* Ca3Au2Zn2Sb4 (P-3m1, no. 164), -2.4% biaxial strain in the (0001) plane: r2SCAN meta-GGA density of electronic states g(E) within roughly 0.4 eV on either side of the Fermi level 0.151 states/eV per atom, strain energy 15.25 meV atom⁻¹, ⟨σ∥⟩ (tension positive) -3.997 GPa
* La3MnSb5 (P6_3/mcm, no. 193), on the lattice of La3TiSb5: DFT (PBEsol) (remark: doubtful) density of electronic states g(E) within roughly 0.4 eV on either side of the Fermi level 0.516 states/eV per atom
* W2Fe6SiGe3 (I4mm, no. 107), +1.2% biaxial strain in the (001) plane: r2SCAN meta-GGA density of electronic states g(E) within roughly 0.4 eV on either side of the Fermi level 0.530 states/eV per atom, strain energy 4.342 meV atom⁻¹, ⟨σ∥⟩ (tension positive) 4.975 GPa
* Ga2Sb4N3P3 (P3m1, no. 156): optB88-vdW density of electronic states g(E) within roughly 0.4 eV on either side of the Fermi level 0.373 states/eV per atom
* Pb3Sn2HgSe6 (C2/m, no. 12): DFT (PBEsol) density of electronic states g(E) within roughly 0.4 eV on either side of the Fermi level 0.187 states/eV per atom, Hill-averaged shear modulus GH 20.11 GPa, modulus of elasticity (Hill average) 53.88 GPa, Poisson's ratio (Voigt–Reuss–Hill average) 0.339, isotropic aggregate VP 3.227 km/s, shear sound speed (polycrystalline) 1.591 km/s
* W4VB6 (Cmmm, no. 65), on the lattice of Ta4VB6: DFT (PBEsol) density of electronic states g(E) within roughly 0.4 eV on either side of the Fermi level 0.439 states/eV per atom
* TaNb5C6 (R32), -1.5% biaxial strain in the (0001) plane: WC density of electronic states g(E) within roughly 0.4 eV on either side of the Fermi level 0.419 states/eV per atom
* SnTi3Se6Te2 (P3m1, no. 156), at 4.5 GPa: mBEEF density of electronic states g(E) within roughly 0.4 eV on either side of the Fermi level 0.417 states/eV per atom
* NbRu5CuAl5 (I-4m2): r2SCAN meta-GGA density of electronic states g(E) within roughly 0.4 eV on either side of the Fermi level 0.356 states/eV per atom, Hill-averaged shear modulus GH 112.4 GPa, modulus of elasticity (Hill average) 286.4 GPa, elastic stiffness coefficient c11 371.4 GPa, elastic stiffness coefficient c12 122.3 GPa, elastic stiffness coefficient c13 141.7 GPa
* TiAlCu3 (R3m, no. 160), R3m order with 57% unlike pairs: r2SCAN meta-GGA density of electronic states g(E) within roughly 0.4 eV on either side of the Fermi level 0.528 states/eV per atom, spin polarization near the Fermi level 27.66 %, max. atomic spin moment ms 0.376 Bohr magnetons
* CuIn6Sb2 (P-62c): DFT (PBEsol) density of electronic states g(E) within roughly 0.4 eV on either side of the Fermi level 0.456 states/eV per atom, energy difference ΔE with respect to the P-62m arrangement having 50% dissimilar-atom pairs 45.15 meV atom⁻¹
* W5Te8 (C2/m, no. 12), +1.5% uniaxial strain along [001]: r2SCAN meta-GGA density of electronic states g(E) within roughly 0.4 eV on either side of the Fermi level 0.538 states/eV per atom, strain energy 1.976 meV atom⁻¹, stress along the uniaxial loading direction (positive for tension) 1.704 GPa
* Y2NiGe3 (P6/mmm), -3% biaxial strain in the (11-20) plane: r2SCAN meta-GGA density of electronic states g(E) within roughly 0.4 eV on either side of the Fermi level 0.351 states/eV per atom, strain energy 23.84 meV atom⁻¹, ⟨σ∥⟩ (tension positive) -6.686 GPa
* TaNb2MoS8 (P-6m2, no. 187), +3% uniaxial strain along [1-100]: r²SCAN+D3(BJ) density of electronic states g(E) within roughly 0.4 eV on either side of the Fermi level 0.510 states/eV per atom, strain energy 8.774 meV atom⁻¹, stress along the uniaxial loading direction (positive for tension) 5.001 GPa
* TaMo4Se10 (P1, no. 1), at 1.5 GPa: HSE06+D3(BJ) density of electronic states g(E) within roughly 0.4 eV on either side of the Fermi level 0.245 states/eV per atom
* V3CdN2 (P6_3/mmc, no. 194): DFT (PBEsol) density of electronic states g(E) within roughly 0.4 eV on either side of the Fermi level 0.651 states/eV per atom
* Y4GeBiSe2 (Imma, no. 74), at 1.5 GPa: r²SCAN-L density of electronic states g(E) within roughly 0.4 eV on either side of the Fermi level 0.281 states/eV per atom
* Pd6Ni2AgSn3 (C2/m, no. 12): DFT (PBEsol) density of electronic states g(E) within roughly 0.4 eV on either side of the Fermi level 0.356 states/eV per atom
* Ag3Au5Al6 (Amm2, no. 38), at 10 GPa: r2SCAN meta-GGA (remark: doubtful) density of electronic states g(E) within roughly 0.4 eV on either side of the Fermi level 0.166 states/eV per atom
* NbMo3SSe7 (P3m1, no. 156), -1.6% biaxial strain in the (0001) plane: r²SCAN+rVV10 density of electronic states g(E) within roughly 0.4 eV on either side of the Fermi level 0.230 states/eV per atom, strain energy 7.620 meV atom⁻¹, ⟨σ∥⟩ (tension positive) -3.776 GPa
* InGa6As5Bi2 (Imm2, no. 44), +2.25% biaxial strain in the (001) plane: DFT (PBEsol) density of electronic states g(E) within roughly 0.4 eV on either side of the Fermi level 0.094 states/eV per atom, strain energy 5.928 meV atom⁻¹, ⟨σ∥⟩ (tension positive) 1.681 GPa
* ScFeSb (P63mc), no spin: SOGGA density of electronic states g(E) within roughly 0.4 eV on either side of the Fermi level 1.020 states/eV per atom, ΔE relative to the FM-initialized calculation 55.60 meV per Fe atom
* MgCu5S5Se (P3m1, no. 156), +0.75% biaxial strain in the (0001) plane: DFT (PBEsol) density of electronic states g(E) within roughly 0.4 eV on either side of the Fermi level 0.661 states/eV per atom, strain energy 0.742 meV atom⁻¹, ⟨σ∥⟩ (tension positive) 0.895 GPa
* Mg2Al2FeS6 (C2/m, no. 12): r2SCAN meta-GGA density of electronic states g(E) within roughly 0.4 eV on either side of the Fermi level 0.235 states/eV per atom, spin polarization near the Fermi level -99.76 %, max. atomic spin moment ms 3.490 Bohr magnetons